Relaxed structures from a DFT study of a Si vacancy near the interface of HfO2/SiO2 on Si0.75Ge0.25(001) strained to Si

They can include metastable forms and reference structures, such as a clean host or a free molecule. Learned potentials proposed many of the starting structures, and made any amorphous part.

A periodic cell (Ge22H4Hf33O130Si99, net moment 2 μB), relaxed in r2SCAN:
288
Lattice="10.8885 0 0 0 10.8885 0 1.0626 -0.3853 38.1647" pbc="T T T"
O 2.821 2.804 0.062
O 8.359 8.104 0.124
Si 4.052 3.866 0.221
Si 9.46 9.295 0.215
Si 1.603 1.76 0.325
Si 1.982 7.046 0.295
Si 4.067 9.36 0.266
Si 7.204 7.012 0.429
Si 7.539 1.837 0.464
Si 9.179 3.605 0.479
Ge 2.876 0.064 1.541
Si 0.252 8.169 1.512
Si 5.698 2.764 1.607
Si 8.454 0.067 1.672
Ge 8.3 5.396 1.743
Si 3.08 5.51 1.652
Ge 5.608 8.258 1.689
Ge 0.075 2.75 1.782
Si 4.47 1.232 2.918
Si 9.779 6.838 2.945
Ge 1.607 4.172 2.997
Si 1.551 9.535 2.974
Si 6.928 4.08 3.139
Si 4.356 6.815 3.114
Ge 6.787 9.899 3.093
Si 9.762 1.287 3.177
Ge 3.052 2.628 4.36
Si 8.338 2.688 4.43
Si 0.192 5.501 4.438
Si 2.935 8.204 4.375
Ge 8.307 8.268 4.351
Si 5.659 5.46 4.517
Si 0.265 10.838 4.467
Ge 6.901 1.258 5.688
Si 1.582 6.836 5.739
Si 1.612 1.345 5.796
Si 4.297 4.063 5.8
Si 9.729 4.076 5.77
Si 7.042 6.832 5.82
Si 4.277 9.501 5.824
Si 9.75 9.511 5.775
Si 0.222 2.717 7.143
Si 5.611 2.673 7.128
Si 2.979 0.026 7.172
Ge 8.365 -0.029 7.151
Ge 2.915 5.45 7.151
Si 8.406 5.453 7.16
Ge 11.077 8.12 7.161
Si 5.66 8.168 7.185
Si 9.747 1.358 8.52
Si 1.546 4.085 8.543
Ge 6.982 4.065 8.498
Ge 1.571 9.543 8.541
Si 4.314 1.373 8.57
Si 4.316 6.785 8.551
Si 9.723 6.775 8.594
Si 7.018 9.508 8.572
Si 5.695 0.014 9.927
Si 11.036 -0.02 9.911
Ge 8.358 2.682 9.936
Si 2.952 2.772 9.898
Si 5.634 5.423 9.935
Si 11.097 5.427 9.946
Ge 2.964 8.15 9.954
Si 8.363 8.155 9.95
Si 1.556 1.372 11.13
Si 9.699 4.093 11.279
Si 1.562 6.785 11.327
Si 6.984 6.792 11.282
Si 4.374 9.544 11.281
Si 7.006 1.323 11.392
Si 4.309 4.087 11.36
Si 9.696 9.521 11.355
Ge 2.96 0.084 12.511
Ge 11.054 2.635 12.541
Ge 8.334 5.45 12.697
Si 2.976 5.51 12.704
Ge 5.68 8.163 12.739
Si 11.097 8.158 12.684
Si 8.336 -0.046 12.799
Si 5.662 2.706 12.764
Ge 1.559 4.049 13.884
Si 1.645 9.573 13.878
Si 4.288 1.308 14.082
Si 9.766 1.298 14.068
Si 9.743 6.827 14.081
Si 6.982 4.078 14.164
Si 4.234 6.89 14.187
Ge 7.031 9.497 14.344
Si 2.638 2.481 15.234
Si 10.917 5.189 15.236
Si 0.543 0.154 15.301
Si 8.708 2.947 15.326
Si 3.254 8.747 15.359
Si 5.053 10.392 15.404
Si 5.837 5.736 15.45
Si 8.25 7.811 15.628
O 1.568 1.351 15.745
O 9.815 4.079 15.805
O 7.062 6.726 15.891
H 0.798 5.798 16.342
O 3.058 3.285 16.581
O 8.169 2.176 16.665
O 11.182 10.224 16.708
H 5.3 -0.068 16.811
O 2.468 8.628 16.83
O 5.112 5.387 16.871
O 8.894 8.057 17.125
Si 1.268 9.344 17.684
Si 2.586 3.362 18.126
O 6.465 3.528 18.058
Si 7.853 2.698 18.164
O 1.061 3.957 18.238
O 10.026 5.891 18.164
Si 5.308 4.635 18.279
Si 9.78 7.481 18.366
O 11.213 8.231 18.386
O 9.219 3.45 18.658
O 2.674 1.885 18.75
O 3.819 4.203 18.795
Si 10.496 4.471 18.813
O 1.953 10.248 18.84
O 7.451 1.477 19.12
O 5.941 5.562 19.449
Si 2.053 0.739 19.687
O 8.998 7.725 19.796
O 11.437 1.257 20.049
O 6.652 10.06 20.147
Si 7.518 0.534 20.417
O 10.72 4.718 20.385
O 9.112 0.241 20.617
O 2.911 0.556 21.04
Si 6.376 5.176 20.964
Si 10.378 1.019 21.22
O 7.821 4.519 21.239
Si 9.187 7.98 21.39
Hf 5.986 8.787 21.476
O 5.272 4.145 21.595
O 6.372 6.648 21.669
O 7.054 1.208 21.803
O 3.24 5.746 21.826
O 10.356 8.944 21.752
Hf 9.706 4.452 21.991
O 4.134 8.219 22.042
O 10.02 2.405 22.062
O 9.313 6.568 22.242
O 7.846 8.559 22.216
O 2.839 3.129 22.326
O 1.536 7.684 22.316
Si 3.877 4.353 22.352
O 11.038 0.271 22.501
Si 3.001 7.173 22.532
O 5.382 10.266 22.739
Hf 3.132 1.022 22.949
O 11.28 4.804 23.308
Hf 0.682 9.223 23.289
Hf 7.57 6.626 23.493
O 2.573 9.943 23.453
Hf 6.565 0.841 23.694
O 4.888 1.947 23.742
O 1.579 1.805 23.899
O 3.828 4.587 24.011
O 6.457 4.998 23.98
Hf 10.423 1.53 24.121
O 8.847 4.854 24.112
O 8.396 1.971 24.165
O 3.334 7.196 24.208
O 5.867 7.606 24.198
Hf 1.833 3.819 24.336
Hf 4.426 9.184 24.289
O 11.448 7.819 24.824
Hf 10.416 6.023 24.895
O 8.716 7.443 24.948
O 10.622 10.592 24.897
Hf 5.026 5.914 25.144
O 6.206 10.14 25.054
O 3.701 0.328 25.219
Hf 7.489 3.596 25.173
O 10.985 3.064 25.42
O 1.366 5.471 25.629
O 6.567 1.664 25.704
Hf 4.527 2.19 25.879
O 2.703 3.003 26.062
O 5.574 4.003 26.092
Hf 2.142 7.308 26.172
O 3.702 8.763 26.191
O 6.684 6.267 26.483
O 3.746 6.014 26.669
O 8.588 9.762 26.682
O 9.776 5.988 26.77
Hf 6.805 -0.252 26.918
Hf 8.284 7.579 26.943
O 1.441 0.767 27.011
O 1.268 9.112 27.03
Hf 10.508 10.411 26.951
O 7.982 3.751 27.065
Hf 3.006 10.466 27.064
O 9.909 1.444 27.195
Hf 0.925 2.707 27.319
O 4.676 0.884 27.512
O 6.48 8.811 27.72
Hf 6.495 4.91 28.051
O 1.928 6.894 28.232
O 9.96 7.939 28.179
O 7.25 1.128 28.351
O 10.375 3.908 28.363
Hf 8.862 2.489 28.537
O 2.227 3.783 28.481
O 4.89 3.665 28.616
Hf 3.365 5.463 28.653
O 8.009 6.166 28.707
Hf 9.942 5.85 28.912
O 5.209 6.383 29.009
O 2.76 9.711 29.027
O 10.605 10.326 29.035
Hf 0.821 8.505 29.139
Hf 5.581 1.874 29.363
O 0.909 1.862 29.506
O 7.285 3.466 29.562
Hf 5.747 8.322 29.551
O 5.393 10.481 29.821
O 3.712 1.504 30.056
O 11.051 6.935 30.276
O 9.263 1.878 30.432
Hf 2.339 2.964 30.363
O 2.887 5.108 30.54
O 7.362 8.192 30.529
Hf 10.883 0.485 30.742
Hf 3.59 10.357 30.681
O 9.52 4.664 30.898
O 0.908 9.358 31.047
O 4.388 8.468 31.056
O 5.835 2.502 31.395
Hf 7.911 3.245 31.553
O 1.93 0.856 31.758
O 1.035 3.688 31.815
Si 10.558 4.506 32.118
Si 7.69 8.4 32.097
O 3.485 3.378 32.232
O 7.055 4.928 32.237
Hf 11.145 7.872 32.306
O 9.864 0.083 32.43
O 2.375 7.212 32.422
O 9.153 7.843 32.364
O 7.441 9.951 32.461
Hf 2.495 5.184 32.617
Si 4.816 2.598 32.67
O 7.795 1.704 32.783
O 11.216 5.817 32.781
O 6.481 7.589 32.919
O 3.19 9.836 32.865
O 4.245 1.113 33.038
Si 8.391 0.241 33.072
Si 2.73 0.476 33.147
O 4.703 5.941 33.103
Hf 4.033 7.95 33.127
O 9.736 3.601 33.224
Si 6.354 5.936 33.253
O 5.431 3.313 34.001
O 11.173 8.723 34.099
O 1.903 0.791 34.461
O 2.402 5.188 34.579
O 8.248 0.056 34.695
O 7.158 5.837 34.671
Si 9.956 3.443 34.885
O 3.39 7.594 34.983
O 11.487 2.893 35.218
O 8.769 2.502 35.409
O 9.601 4.913 35.448
O 9.232 7.472 35.404
O 3.474 2.545 35.476
Si 5.104 2.79 35.528
Si 10.729 8.145 35.532
Si 1.939 1.97 35.584
Si 8.455 6.068 35.635
Si 2.406 6.435 35.605
Si 7.793 1.231 35.706
O 6.178 1.553 35.663
O 11.795 6.983 35.895
O 5.45 3.782 36.779
O 10.785 9.226 36.779
O 1.851 1.273 37.045
O 2.806 5.841 37.071
O 7.83 6.02 37.137
O 8.132 0.769 37.207
H 5.783 9.53 37.215
H 10.774 3.681 37.348
O 4.016 7.874 37.96

A periodic cell (Ge22H4Hf33O130Si99), relaxed in r2SCAN:
288
Lattice="10.8885 0 0 0 10.8885 0 1.0626 -0.3853 38.1647" pbc="T T T"
O 2.848 2.764 0.082
O 8.564 8.041 0.125
O 3.512 8.135 0.138
Si 4.081 3.838 0.231
Si 9.554 9.357 0.215
Si 1.604 1.735 0.289
Si 9.141 3.498 0.443
Si 2.247 7.105 0.36
Si 7.555 1.684 0.477
Si 7.325 7.098 0.518
Si 4.442 9.392 0.618
Ge 2.852 0.022 1.528
Si 0.378 8.174 1.451
Si 5.724 2.719 1.566
Ge 8.331 5.309 1.731
Si 3.175 5.478 1.696
Si 8.325 10.751 1.7
Ge 0.056 2.686 1.772
Ge 6.109 8.563 2.324
Si 9.882 6.743 2.832
Si 4.301 1.347 2.869
Ge 1.581 4.164 2.942
Si 1.568 9.487 2.996
Si 9.696 1.164 3.077
Si 6.918 4.023 3.132
Si 4.475 6.821 3.134
Ge 8.252 8.017 4.16
Ge 5.6 10.658 4.175
Si 8.343 2.6 4.377
Ge 2.912 2.652 4.35
Si 0.175 5.423 4.402
Si 2.913 8.09 4.366
Si 0.205 10.776 4.419
Si 5.624 5.359 4.532
Si 6.971 1.188 5.63
Si 9.623 9.423 5.626
Si 9.71 3.996 5.733
Si 1.537 6.757 5.716
Si 1.548 1.273 5.765
Si 4.233 3.994 5.776
Si 7.03 6.714 5.797
Si 4.251 9.427 5.763
Si 2.927 -0.05 7.131
Ge 5.584 2.546 7.064
Si 11.079 2.65 7.127
Ge 2.879 5.389 7.141
Si 8.399 5.362 7.144
Ge 10.976 8.049 7.073
Si 5.645 8.09 7.142
Ge 8.333 10.788 7.089
Si 9.711 1.278 8.479
Si 1.517 4.016 8.525
Ge 6.965 3.985 8.467
Si 4.293 6.724 8.517
Si 6.986 9.443 8.53
Ge 1.498 9.466 8.466
Si 4.262 1.263 8.555
Si 9.692 6.706 8.565
Si 5.665 -0.068 9.906
Si 11.007 -0.088 9.87
Ge 8.332 2.604 9.91
Si 2.927 2.702 9.872
Si 5.61 5.352 9.894
Si 11.072 5.365 9.923
Ge 2.914 8.088 9.9
Si 8.334 8.093 9.915
Si 1.526 1.303 11.098
Si 9.67 4.026 11.249
Si 6.955 6.726 11.246
Si 4.33 9.472 11.247
Si 4.287 4.023 11.328
Si 1.538 6.724 11.298
Si 9.671 9.458 11.321
Si 6.974 1.255 11.366
Ge 2.931 0.023 12.486
Ge 11.03 2.573 12.513
Si 5.64 2.647 12.737
Ge 8.307 5.39 12.668
Si 2.957 5.453 12.674
Ge 5.644 8.094 12.705
Si 11.074 8.102 12.655
Si 8.314 -0.108 12.768
Ge 1.538 3.992 13.849
Si 1.616 9.518 13.86
Si 9.738 1.241 14.044
Si 9.72 6.771 14.048
Si 4.261 1.254 14.053
Si 6.956 4.023 14.143
Si 4.207 6.832 14.168
Ge 7.005 9.433 14.305
Si 2.619 2.437 15.211
Si 10.899 5.136 15.201
Si 0.522 0.109 15.282
Si 8.687 2.896 15.304
Si 3.232 8.7 15.339
Si 5.817 5.687 15.431
Si 5.034 10.338 15.368
Si 8.235 7.76 15.602
O 1.546 1.31 15.717
O 9.797 4.028 15.772
O 7.051 6.671 15.863
H 0.78 5.746 16.306
O 3.041 3.248 16.554
O 8.162 2.137 16.654
O 11.169 10.192 16.696
H 5.287 -0.125 16.776
O 2.462 8.607 16.82
O 5.093 5.361 16.857
O 8.881 8.017 17.098
Si 1.26 9.319 17.675
O 6.477 3.525 18.03
Si 7.854 2.68 18.148
Si 2.582 3.331 18.103
O 10.016 5.865 18.146
O 1.062 3.937 18.224
Si 5.305 4.613 18.266
Si 9.77 7.455 18.346
O 11.204 8.201 18.365
O 9.225 3.423 18.64
O 2.664 1.851 18.723
O 3.82 4.163 18.775
Si 10.496 4.45 18.799
O 1.933 10.223 18.838
O 7.436 1.473 19.114
O 5.93 5.544 19.438
Si 2.043 0.721 19.678
O 8.997 7.716 19.778
O 11.432 1.251 20.041
O 6.647 10.063 20.146
Si 7.513 0.537 20.414
O 10.719 4.706 20.369
O 9.107 0.247 20.611
O 2.903 0.555 21.032
Si 6.378 5.18 20.955
Si 10.373 1.025 21.216
O 7.824 4.527 21.228
Si 9.195 7.985 21.371
Hf 5.987 8.795 21.481
O 5.277 4.153 21.598
O 6.375 6.656 21.652
O 10.366 8.949 21.728
O 7.054 1.218 21.797
O 3.247 5.758 21.827
Hf 9.71 4.462 21.983
O 4.13 8.234 22.03
O 10.021 2.415 22.054
O 9.319 6.577 22.228
O 7.856 8.565 22.202
O 2.844 3.142 22.322
O 1.537 7.691 22.317
Si 3.883 4.364 22.354
O 11.028 0.279 22.5
Si 3.004 7.186 22.53
O 5.383 10.281 22.738
Hf 3.134 1.037 22.941
O 11.282 4.816 23.301
Hf 0.681 9.235 23.28
O 2.572 9.956 23.449
Hf 7.577 6.643 23.483
Hf 6.567 0.86 23.69
O 4.892 1.965 23.733
O 1.581 1.82 23.891
O 3.833 4.6 24.012
O 6.46 5.021 23.978
Hf 10.426 1.549 24.118
O 8.851 4.874 24.107
O 8.399 1.992 24.16
O 3.342 7.213 24.206
O 5.872 7.629 24.178
Hf 1.833 3.835 24.334
Hf 4.428 9.204 24.287
O 11.452 7.84 24.822
Hf 10.422 6.043 24.89
O 8.72 7.465 24.936
O 10.627 10.615 24.897
Hf 5.029 5.938 25.141
O 6.206 10.164 25.056
O 3.702 0.352 25.207
Hf 7.494 3.619 25.17
O 10.992 3.083 25.42
O 1.372 5.492 25.622
O 6.57 1.691 25.698
Hf 4.53 2.219 25.867
O 2.706 3.026 26.064
O 5.579 4.029 26.089
Hf 2.146 7.331 26.174
O 3.705 8.787 26.187
O 6.687 6.304 26.477
O 3.752 6.039 26.671
O 8.594 9.796 26.678
O 9.787 6.024 26.766
Hf 6.811 -0.213 26.917
Hf 8.294 7.612 26.934
O 1.446 0.798 27.012
O 1.274 9.142 27.026
Hf 10.514 10.444 26.952
O 7.987 3.785 27.06
Hf 3.01 10.496 27.053
O 9.916 1.477 27.202
Hf 0.935 2.739 27.328
O 4.678 0.922 27.503
O 6.489 8.847 27.714
Hf 6.505 4.949 28.046
O 1.933 6.924 28.232
O 9.97 7.975 28.175
O 7.254 1.175 28.346
O 10.381 3.949 28.366
Hf 8.869 2.529 28.54
O 2.236 3.819 28.489
O 4.902 3.712 28.62
Hf 3.375 5.497 28.664
O 8.021 6.204 28.699
Hf 9.953 5.891 28.912
O 5.218 6.425 29.008
O 2.77 9.748 29.017
O 10.613 10.36 29.035
Hf 0.831 8.543 29.139
Hf 5.591 1.922 29.366
O 0.915 1.906 29.501
Hf 5.762 8.36 29.543
O 7.3 3.519 29.567
O 5.406 10.531 29.811
O 3.723 1.558 30.055
O 11.062 6.975 30.278
O 9.274 1.92 30.432
Hf 2.338 3.009 30.381
O 7.373 8.208 30.526
O 2.89 5.146 30.553
Hf 10.892 0.528 30.737
Hf 3.6 10.409 30.664
O 9.538 4.707 30.925
O 4.406 8.52 31.041
O 0.929 9.403 31.043
O 5.846 2.564 31.398
Hf 7.921 3.307 31.561
O 1.942 0.916 31.739
O 1.041 3.725 31.848
Si 7.712 8.448 32.087
O 3.496 3.43 32.248
Si 10.57 4.554 32.153
O 7.089 4.98 32.297
Hf 11.17 7.917 32.308
O 9.885 0.128 32.431
O 2.404 7.256 32.413
O 9.178 7.905 32.361
O 7.459 10.008 32.409
Hf 2.512 5.234 32.647
Si 4.83 2.65 32.677
O 7.819 1.758 32.776
O 11.244 5.865 32.803
O 3.198 9.893 32.834
O 6.515 7.647 32.935
O 4.258 1.164 33.036
Si 8.402 0.287 33.053
Si 2.74 0.532 33.129
O 4.733 6.006 33.124
Hf 4.065 8.012 33.1
O 9.735 3.686 33.277
Si 6.38 6 33.3
O 5.448 3.355 34.012
O 11.214 8.727 34.109
O 1.898 0.857 34.429
O 2.482 5.295 34.61
O 8.233 0.074 34.667
O 7.149 5.919 34.741
Si 9.943 3.493 34.934
O 3.424 7.746 34.965
O 11.497 2.965 35.225
O 8.788 2.495 35.425
O 9.279 7.494 35.43
O 3.479 2.591 35.473
Si 5.113 2.818 35.531
Si 1.941 2.021 35.567
O 9.538 4.929 35.562
Si 2.498 6.561 35.618
Si 10.779 8.164 35.553
Si 7.795 1.232 35.704
O 6.182 1.575 35.66
Si 8.44 6.14 35.721
O 11.863 7.02 35.938
O 5.455 3.794 36.794
O 10.832 9.273 36.764
O 1.858 1.294 37.012
O 3.054 6.068 37.06
O 8.119 0.716 37.186
O 7.803 6.195 37.234
H 10.756 3.586 37.328
H 6.267 9.473 37.593

A periodic cell (Ge22H4Hf33O130Si99, charge +1, net moment 1 μB), relaxed in r2SCAN:
288
Lattice="10.8885 0 0 0 10.8885 0 1.0626 -0.3853 38.1647" pbc="T T T"
O 2.83 2.835 0.08
Si 4.06 3.899 0.205
O 8.38 8.14 0.172
Si 9.497 9.313 0.214
Si 1.607 1.796 0.315
Si 2.044 7.092 0.287
Si 4.131 9.428 0.334
Si 7.529 1.829 0.469
Si 9.165 3.607 0.472
Si 7.212 7.065 0.459
Si 0.291 8.185 1.502
Ge 2.87 0.097 1.58
Si 5.706 2.803 1.609
Si 8.51 0.092 1.681
Ge 8.309 5.412 1.732
Si 3.111 5.543 1.652
Ge 0.084 2.79 1.772
Ge 5.648 8.335 1.804
Si 4.346 1.417 2.919
Si 9.828 6.817 2.918
Ge 1.605 4.222 2.973
Si 1.56 9.538 2.989
Si 6.947 4.101 3.134
Si 4.378 6.825 3.139
Si 9.816 1.31 3.169
Ge 6.998 9.877 3.215
Ge 2.975 2.708 4.395
Si 8.352 2.679 4.393
Si 0.185 5.486 4.445
Si 2.924 8.183 4.384
Ge 8.413 8.182 4.382
Si 5.673 5.452 4.528
Si 0.276 10.832 4.475
Ge 6.901 1.136 5.513
Si 1.583 6.805 5.747
Si 1.604 1.337 5.809
Si 4.301 4.064 5.807
Si 9.725 4.05 5.774
Si 7.061 6.808 5.829
Si 4.254 9.462 5.841
Si 9.799 9.475 5.792
Si 5.597 2.567 7.038
Ge 8.345 10.8 7.109
Si 2.968 0.001 7.175
Si 0.21 2.694 7.15
Ge 2.916 5.428 7.168
Si 8.403 5.416 7.166
Ge 0.206 8.082 7.189
Si 5.662 8.138 7.184
Ge 6.979 3.98 8.444
Si 9.719 1.327 8.493
Si 1.542 4.057 8.547
Si 4.317 1.334 8.557
Si 9.719 6.739 8.599
Si 4.318 6.757 8.555
Ge 1.577 9.51 8.554
Si 7.011 9.477 8.569
Si 11.014 -0.057 9.893
Si 5.694 -0.017 9.925
Ge 8.349 2.641 9.929
Si 2.953 2.74 9.886
Si 5.633 5.358 9.902
Si 8.359 8.12 9.948
Si 11.095 5.395 9.951
Ge 2.973 8.122 9.964
Si 1.544 1.339 11.108
Si 9.69 4.061 11.273
Si 6.978 6.74 11.261
Si 1.56 6.756 11.326
Si 4.376 9.517 11.284
Si 9.687 9.489 11.35
Si 6.999 1.29 11.392
Si 4.307 4.051 11.352
Ge 2.947 0.054 12.502
Ge 11.048 2.6 12.531
Ge 8.325 5.414 12.696
Si 2.977 5.479 12.696
Ge 5.679 8.119 12.727
Si 11.092 8.129 12.679
Si 8.33 -0.079 12.794
Si 5.658 2.676 12.761
Ge 1.554 4.019 13.868
Si 1.636 9.545 13.873
Si 4.278 1.28 14.072
Si 9.759 1.265 14.061
Si 9.737 6.796 14.072
Si 6.972 4.046 14.169
Si 4.229 6.861 14.181
Ge 7.027 9.459 14.333
Si 2.632 2.459 15.23
Si 10.916 5.16 15.226
Si 0.537 0.126 15.299
Si 8.704 2.913 15.328
Si 3.246 8.721 15.355
Si 5.048 10.361 15.387
Si 5.828 5.711 15.452
Si 8.252 7.782 15.627
O 1.562 1.327 15.726
O 9.814 4.049 15.783
O 7.063 6.696 15.872
H 0.803 5.769 16.326
O 3.047 3.273 16.567
O 8.179 2.141 16.665
O 11.18 10.199 16.701
H 5.307 -0.095 16.79
O 2.468 8.614 16.823
O 5.093 5.388 16.867
O 8.896 8.036 17.114
Si 1.268 9.326 17.688
O 6.482 3.54 18.001
Si 2.585 3.344 18.121
O 10.025 5.872 18.145
Si 7.853 2.69 18.16
O 1.064 3.946 18.232
Si 5.311 4.623 18.273
Si 9.78 7.46 18.364
O 11.214 8.207 18.375
O 9.225 3.434 18.645
O 2.67 1.86 18.726
O 3.827 4.175 18.784
Si 10.498 4.459 18.812
O 1.947 10.234 18.839
O 7.416 1.494 19.127
O 5.944 5.544 19.442
Si 2.052 0.729 19.687
O 8.998 7.711 19.787
O 11.44 1.255 20.044
O 6.647 10.062 20.142
Si 7.512 0.537 20.416
O 10.717 4.717 20.379
O 9.11 0.253 20.587
O 2.914 0.555 21.035
Si 6.376 5.177 20.965
Si 10.372 1.023 21.212
O 7.821 4.521 21.235
Si 9.189 7.981 21.383
Hf 5.983 8.795 21.48
O 5.272 4.148 21.596
O 6.37 6.653 21.659
O 10.36 8.946 21.73
O 7.063 1.204 21.808
O 3.241 5.75 21.826
Hf 9.705 4.456 21.992
O 4.13 8.226 22.037
O 10.016 2.41 22.052
O 9.313 6.573 22.238
O 7.848 8.563 22.207
O 2.84 3.134 22.324
O 1.533 7.687 22.314
Si 3.877 4.357 22.354
O 11.021 0.272 22.497
Si 2.999 7.178 22.531
O 5.377 10.274 22.74
Hf 3.132 1.029 22.947
O 11.278 4.81 23.305
Hf 0.677 9.227 23.281
O 2.567 9.95 23.45
Hf 7.568 6.634 23.489
Hf 6.564 0.848 23.698
O 4.888 1.955 23.741
O 1.574 1.811 23.891
O 3.827 4.592 24.013
O 6.455 5.009 23.982
Hf 10.419 1.538 24.115
O 8.845 4.861 24.109
O 8.393 1.983 24.165
O 3.333 7.203 24.207
O 5.865 7.616 24.189
Hf 1.83 3.825 24.334
Hf 4.421 9.192 24.288
O 11.445 7.828 24.821
Hf 10.414 6.031 24.893
O 8.712 7.451 24.944
O 10.621 10.604 24.897
Hf 5.022 5.925 25.143
O 6.199 10.149 25.058
O 3.695 0.34 25.215
Hf 7.488 3.607 25.174
O 10.983 3.071 25.418
O 1.363 5.479 25.627
O 6.565 1.674 25.706
Hf 4.524 2.205 25.874
O 2.698 3.012 26.063
O 5.571 4.015 26.094
Hf 2.137 7.318 26.171
O 3.696 8.773 26.189
O 6.678 6.283 26.485
O 3.742 6.026 26.671
O 8.586 9.775 26.681
O 9.773 6.001 26.769
Hf 6.804 -0.238 26.919
Hf 8.282 7.592 26.939
Hf 10.505 10.427 26.949
O 1.437 0.782 27.018
O 1.263 9.125 27.029
O 7.978 3.764 27.068
Hf 3.003 10.48 27.058
O 9.907 1.459 27.201
Hf 0.921 2.722 27.317
O 4.669 0.903 27.512
O 6.481 8.825 27.724
Hf 6.492 4.927 28.05
O 1.917 6.902 28.232
O 9.959 7.951 28.179
O 7.245 1.144 28.353
O 10.371 3.923 28.37
Hf 8.857 2.505 28.538
O 2.223 3.795 28.486
O 4.886 3.684 28.622
Hf 3.361 5.477 28.653
O 8.008 6.18 28.709
Hf 9.941 5.868 28.908
O 5.203 6.401 29.013
O 2.758 9.721 29.022
O 10.601 10.339 29.037
Hf 0.819 8.521 29.136
Hf 5.575 1.891 29.359
O 0.902 1.879 29.515
O 7.281 3.484 29.567
Hf 5.748 8.338 29.55
O 5.384 10.494 29.819
O 3.709 1.521 30.065
O 11.042 6.957 30.286
O 9.254 1.89 30.439
Hf 2.332 2.98 30.368
O 2.877 5.128 30.546
O 7.362 8.211 30.537
Hf 10.877 0.502 30.74
Hf 3.58 10.372 30.674
O 9.518 4.674 30.92
O 0.917 9.378 31.047
O 4.389 8.486 31.061
O 5.839 2.513 31.401
Hf 7.908 3.264 31.551
O 1.928 0.878 31.763
O 1.036 3.705 31.834
Si 10.559 4.525 32.137
Si 7.691 8.427 32.102
O 3.489 3.403 32.238
O 7.064 4.945 32.266
Hf 11.145 7.89 32.297
O 9.869 0.1 32.441
O 2.378 7.233 32.426
O 9.154 7.875 32.381
O 7.439 9.978 32.465
Hf 2.496 5.205 32.616
Si 4.818 2.616 32.669
O 7.807 1.735 32.807
O 11.219 5.84 32.793
O 6.487 7.613 32.931
O 3.191 9.859 32.87
Si 8.395 0.264 33.075
Si 2.73 0.499 33.147
O 4.243 1.141 33.063
O 4.708 5.965 33.119
Hf 4.039 7.976 33.115
O 9.744 3.635 33.263
Si 6.357 5.962 33.267
O 5.437 3.331 34.004
O 11.188 8.728 34.108
O 1.901 0.822 34.463
O 2.412 5.216 34.589
O 8.251 0.071 34.703
O 7.152 5.872 34.699
Si 9.954 3.472 34.911
O 3.397 7.64 34.988
O 11.49 2.927 35.253
O 8.784 2.513 35.45
O 9.245 7.492 35.441
O 3.48 2.571 35.501
Si 5.11 2.809 35.521
O 9.576 4.927 35.511
Si 10.748 8.155 35.536
Si 1.942 1.998 35.581
Si 2.426 6.473 35.597
Si 7.798 1.243 35.71
O 6.184 1.575 35.685
Si 8.444 6.101 35.663
O 11.813 7.002 35.932
O 5.46 3.808 36.777
O 10.804 9.246 36.788
O 1.861 1.29 37.048
O 2.869 5.899 37.068
O 8.124 0.764 37.22
O 7.806 6.096 37.175
H 10.774 3.673 37.347
H 5.871 9.601 37.301
O 4.122 7.908 38.017
